RbAsI4O12 (space group C2) by DFT-LDA (remark: doubtful: it includes the strain energy of another functional's geometry) => formation energy -0.6 eV per atom